Formula	Symmetry	Case	Theory	Remark	Result
K2Ag2CuPdS4	Cm	on the lattice of K2Na2CuPdS4	HSE06 hybrid DFT	doubtful: a control may not isolate what it is meant to, or may not be quite as described	density of states within about 0.2 eV of the Fermi level 0.196 states/eV per atom
Sr2PtO4	Cmmm	-	DFT (PBEsol)	-	density 6.193 g/cm³; mean distance to the nearest neighbour 2.187 Å; lattice constant a 7.314 Å; lattice constant b 9.587 Å; lattice constant c 3.321 Å; mean distance from the Sr site to its 6 nearest neighbours 2.483 Å
Au6SnBi	Pmm2	-	MS0	doubtful: it includes the strain energy of another functional's geometry	energy of formation 0.0 eV/atom
C5H8NO3PS	P2_1/c	at 3 GPa	r2SCAN+D3(BJ)	without LO-TO splitting	top optical phonon 3239 cm-1
MnAg3	Pm-3m	-	SevenNet-l3i5 (machine-learned potential)	not the ground state; without LO-TO splitting	top optical phonon 154 cm-1
HfSn2S5Se	Cm	at 1.5 GPa	DFT-LDA	-	hole mass (harmonic mean over directions) 0.534 m_e
MgGeP2	I-42d	+3% biaxial strain in the (001) plane	SCAN	-	mean electron mass 0.37 m_e
FePt5	Cmmm	spins alternating (010) planes	N12	-	net moment 0.0 μB/atom